Q: What does r2SCAN+rVV10 give for the band of the twist of SiH2 bonded to C and Ge (mixed with the rock of CH3 bonded to Si; one mode per cell) at the reacting site after the step SiH3CH3(g) → SiH2CH3* + H* (at two bonded surface atoms (bare Ge and bare Ge)) on otherwise H-covered Si(110) (1.3 nm² cell) (remark: not checked against measurements; the product may have lower forms)?
A: The IIR per cell (E ⊥ surface) is 0.5 km/mol.

Task: estimate the r2SCAN+rVV10 result for the band of the Si-O stretch of OH bonded to Si (mixed with the bend of OH bonded to Si; motion of the slab's own bonds; the 2nd highest in wavenumber of 3 such; one mode per cell) at the reacting site after the step O-H* + SiMe3Cl → O-SiMe3* + HCl on amorphous SiO2 with 4.1 OH/nm² (1.5 nm² cell) (remark: not checked against measurements; one small patch, and a learned potential made the glass; the product may have lower forms).
Answer: IIR per cell (E ⊥ surface) 130 km/mol

Task: estimate the rev-vdW-DF2 result for the band of the O-H stretch of weakly hydrogen-bonded OH bonded to Ga (one mode per cell) at the reacting site before the step O-GaMe2* + H2O → O-GaMe(OH)* + CH4 (earlier: GaMe3 binds at O-H and loses Me as CH4) on amorphous InGaZnO4 with 6.9 OH/nm² (1.2 nm² cell) (remark: not checked against measurements; one small patch, and a learned potential made the glass).
Answer: IIR per cell (E ⊥ surface) 3.6 km/mol

Q: What does rev-vdW-DF2 give for the band of the bend of CH bonded to two C, Pt and Ru (mixed with the C-C stretch of CH bonded to two C, Pt and Ru; C-C stretch of CH2 bonded to C and Ru; the 4th highest in wavenumber of 8 such; one mode per cell) at the reacting site after the step Pt(MeCp)Me3 → C9H15Pt* + H* (Pt(MeCp)Me3 dissociates at a C-H bond of the ring's methyl) on clean (0001) surface of ruthenium (1.0 nm² cell) (remark: not checked against measurements; the product may have lower forms)?
A: The IIR per cell (E ⊥ surface) is 0.1 km/mol.

Task: estimate the rev-vdW-DF2 result for the band of the skeletal bend at N bonded to two C and two Rh (mixed with the skeletal bend at Rh bonded to N and 9 Rh; the lower in wavenumber of 2 such; one mode per cell) at the reacting site before the step NMe2* + H* → HNMe2 (earlier: HNMe2 dissociates at a bond to H) on bare Rh(111) (1.0 nm² cell) (remark: not checked against measurements).
Answer: IIR per cell (E ⊥ surface) 0.0 km/mol

Task: estimate the GGA-PBEsol result for the band of the antisymmetric C-H stretch of CH3 bonded to N (the 3rd highest in wavenumber of 3 such; one mode per cell) at the reacting site after the step SiMe3(NMe2) → SiMe3* + NMe2* on pristine β-Si3N4(0001) (1.5 nm² cell) (remark: not checked against measurements; the product may have lower forms).
Answer: IIR per cell (E ⊥ surface) 4.4 km/mol

Q: What does rev-vdW-DF2 give for the band of the antisymmetric Al-N stretch of N bonded to three Al and Hf (3 modes per cell) at the reacting site after the step N-H* + N-Hf(NH2)3* → (N)2Hf(NH2)2* + NH3 (earlier: HfCl4 binds at N-H and loses Cl as HCl, then NH3 replaces the grafted group's Cl with NH2, releasing HCl (three times)) on AlN(10-10) surface with each top-layer Al capped by one NH2 and each top-layer N by one H (0.9 nm² cell) (remark: not checked against measurements; the product may have lower forms)?
A: The IIR per cell (E ⊥ surface) is 120 km/mol.

Task: estimate the r2SCAN+rVV10 result for the band of the umbrella of CH3 bonded to Pt (the lower in wavenumber of 2 such; 2 modes per cell) at the reacting site after the step Pt(MeCp)Me3 → C9H15Pt* + H* (Pt(MeCp)Me3 dissociates at a C-H bond of the ring's methyl) on clean (111) surface of iridium (1.0 nm² cell) (remark: not checked against measurements; the product may have lower forms).
Answer: IIR per cell (E ⊥ surface) 0.1 km/mol

Task: estimate the GGA-PBEsol result for the band of the O-H stretch of hydrogen-bonded OH bonded to two Hf (the lower in wavenumber of 2 such; one mode per cell) at the reacting site after the step O-H* + MoF6 → O-MoF5* + HF on hydroxyl-terminated monoclinic HfO2(-111) with 2.3 terminal and 2.3 bridged OH per nm² (1.3 nm² cell) (remark: not checked against measurements; other bonds also changed, which the equation doesn't show; the product may have lower forms; rough, from few k-points).
Answer: IR band intensity per simulation cell (sum over both field directions parallel to the surface) 2600 km/mol